tetragonal CaMn₂Pb₂ (space group I4/mmm, #139), ferromagnetic (100) sheets with alternating magnetization / WC / density of states within about 0.4 eV of the Fermi level 0.631 states/eV per atom / largest spin moment on one atom 3.732 μB
hexagonal SbVS₄ (space group P6̄m2, #187), nonmagnetic calculation / PBE+D3(BJ) (remark: doubtful) / density of states within about 0.4 eV of the Fermi level 0.609 states/eV per atom
monoclinic Hf₃NbTi₂N₆ (space group C2/m, #12) / r²SCAN / density of states within about 0.4 eV of the Fermi level 0.410 states/eV per atom
monoclinic Zr₂TiMoSe₈ (space group P2/m, #10), -1.5% strain applied along the [010] axis / vdW-DF-cx (remark: doubtful: the average over energy may be far from the value at the Fermi level itself, and can even change the other way) / density of states within about 0.4 eV of the Fermi level 0.456 states/eV per atom
trigonal ZrSi₅C₅Sn (space group P3m1, #156) / TPSS / density of states within about 0.4 eV of the Fermi level 0.207 states/eV per atom
monoclinic Ta₄NbWCN₅ (space group Pm, #6), +0.75% strain applied along the [010] axis / PBE / density of states within about 0.4 eV of the Fermi level 0.149 states/eV per atom / energy relative to the unstrained cell 1.154 meV/atom / uniaxial stress, positive in tension 4.408 GPa
trigonal Sn₂Pt₃S₂Se₈ (space group P3̄m1, #164) / r2SCAN+rVV10 / density of states within about 0.4 eV of the Fermi level 0.150 states/eV per atom
trigonal HfTaMoC₃ (space group P3̄m1, #164), 33% unlike-species pairs, P3̄m1 ordering / r²SCAN / density of states within about 0.4 eV of the Fermi level 0.320 states/eV per atom / energy relative to the P3m1 order -8.869 meV/atom